Calculations on ZrPd$_2$Ag in No. 59 with r2SCAN yield a CIELAB lightness L* of 76, an a* of -1, a b* (CIELAB color) of -2 and a C*$_{ab}$ of 2.
With r²SCAN+U+rVV10, we obtain for RbBa2CrCl8 in P-1 a cell volume per atom of 28 Å³/atom.
With r2SCAN, we obtain for MgRhZn2 in P4/mmm a real part of the dielectric function at 633 nm of -5.3 and an ε″(633 nm) of 6.9.
Calculations on YMgAgAl in No. 216 with r2SCAN yield a number of electrons in occupied 4d states per Y atom of 2.6, an occupied Y 4d band center relative to the Fermi level of -2.19 eV, a number of electrons in occupied 4d states per Ag atom of 9.8, an occupied Ag 4d band center relative to the Fermi level of -5.30 eV, a number of electrons in occupied 3p states per Al atom of 2.8 and an occupied Al 3p band center relative to the Fermi level of -2.22 eV.
Calculations on Ti$_{19}$O$_{30}$ in No. 1 with r²SCAN+U yield a heat of formation of -3.2 eV/atom.
Calculations on Bi$_3$AuO$_7$ in No. 20 with r2SCAN yield an average Bader volume of Bi of 17.5 Å^3, an average Bader volume of Au of 13.1 Å^3 and an average Bader volume of O of 13.5 Å^3.
With r2SCAN, we obtain for LiBiHgF$_6$ in No. 163 a valence-band separation E$_{v1}$ − E$_{v2}$ of 0.38 eV.
Calculations on C14H20Cl4N2O4U in P-1 with r²SCAN+rVV10 yield an average QTAIM charge of N of -1.37 e, an average QTAIM charge of H of 0.14 e, an average QTAIM charge of U of 2.88 e, an average QTAIM charge of C of 0.28 e, an average QTAIM charge of O of -1.03 e and an average QTAIM charge of Cl of -0.68 e.
Calculations on Hf$_2$AuAl$_2$ in No. 127 with r2SCAN yield a real part of the dielectric function at 633 nm of 9.8 and an ε″(633 nm) of 22.
With r2SCAN, we obtain for Co3InSnS2 in R-3m a barycentre of the filled part of the Sn 5s band referenced to the valence band edge E$_v$ of -7.61 eV, a number of electrons in occupied 5p states per Sn atom of 2.5, a barycentre of the filled part of the Sn 5p band referenced to the valence band edge E$_v$ of -3.74 eV, a number of electrons in occupied 3p states per S atom of 4.5 and a barycentre of the filled part of the S 3p band referenced to the valence band edge E$_v$ of -4.79 eV.
Calculations on Ca$_2$Ga$_3$Al$_5$ in No. 115 with r2SCAN yield a CIELAB lightness L* of 82, an a* of 0.00, a b* (CIELAB color) of -3 and a C*$_{ab}$ of 3.
With r2SCAN, we obtain for IrInGa in No. 189 a cell volume per atom of 17 Å³/atom.